First-principles data

o-hafnium(IV) oxide in Pca21, orthorhombic, (O_i–Si_Hf) defect complex, charge-state-specific ground-state geometry by DFT-HSE06 (remark: the supercell may bias an open shell's anisotropy; not checked against measurements) → minimum principal component of the elastic dipole tensor, charge state +1, Fermi level at the valence band maximum (positive for expansion) -0.2 eV, intermediate principal component of the defect elastic dipole in charge state +1, Fermi energy at the valence-band maximum, positive for a defect that expands the host 3.1 eV, highest principal component of the elastic dipole tensor, P_max (charge state +1, Fermi level at the valence band maximum, positive for expansion of the host) 18.5 eV
hydroxyl-terminated β-Ga2O3(010), 5.8 terminal OH and 5.8 bridging OH per nm², reaction O-H* + HfCl4 → O-HfCl3* + HCl (first ligand exchange), 1.37 nm² surface cell by r²SCAN+rVV10 → transition-state interatomic distance of the H–Cl bond made in the reaction 1.35 Å, transition-state interatomic distance of the Hf–O bond made in the reaction 1.94 Å, TS bond length of the O–H bond that is cleaved 1.63 Å, TS bond length of the Hf–Cl bond that is cleaved 3.66 Å, lower bound on the imaginary frequency of the transition state 144 cm⁻¹
4H polytype of SiC (P6₃mc) with arsenic substituted for 6.25% of its silicon atoms (3.0×10²¹ dopants per cm³), neutral dopants periodically arranged on quasi-cubic sites (4 C neighbors, symmetry 3m), undoped lattice constants from r2SCAN, SOC omitted by HSE06 on r²SCAN geometries (remark: not checked against measurements; another form is close in energy, and other methods may prefer it) → number of delocalised electrons contributed per dopant 1
clean Ru(0001), Co atom (in C6H5CoO; bonded to 6 C, and to 3 Ru of the surface) of reacted CoCp(CO)2 (split into C6H5CoO (on Ru) and CO (on Ru)), surface coverage 0.99 nm⁻² by r²SCAN+rVV10 (remark: other products may be lower) → shortest Co–C bond length 1.79 Å, d_max(Co–C) 2.09 Å, shortest adsorbate–surface Co–Ru distance 2.48 Å, longest adsorbate–surface Co–Ru bond 2.60 Å, z − z(top heavy atom of the adsorbate-free surface) 2.0 Å
CH3CCHC/HfSi(210) (Si termination, lattice parameters b < c < a) by r²SCAN+rVV10//rev-vdW-DF2 (remark: the same calculation in rev-vdW-DF2 missed its lab check) → ΔE_form (ref. CH4(g) and H2(g)) 4.13 eV
extra magnesium atom in CH2-bridged organosilicate glass (SiCOH) with a CH2 bridge fraction of 0.25, ground-state site in each structural model, averaged over models by DD-PBE0 on r²SCAN geometries (remark: not checked against measurements; the glass is a bond-switching model) → trap level Et − Ev (0/2+) 4.54 eV
aqueous-phase H2O2 oxidation of the Si(SiH3)2(OH)-SiH3 cluster model of Si at its Si-Si bond, 1 further explicit water, etchant at 1 mol/L, multistep oxidation by B3LYP-D4/C-PCM (remark: this method missed its lab check) → G(top) − G(bottom) at 25 °C for the two points that set the ωB97M-V barrier 117.6 kJ/mol
hexagonal carborundum (SiC) in P63mc, hexagonal, Si-site Al at the Si-core 90° partial (Shockley type, basal plane), 4H polytype, Burgers vector 1/3⟨1-100⟩, line along ⟨11-20⟩, glide plane (0001), core structure: glide set, with the double-period reconstruction, one defect per 12.3 Å of line by DFT-r2SCAN (remark: this method missed its lab check in Si) → binding energy to the dislocation in charge state -1 (positive = attractive) 0.57 eV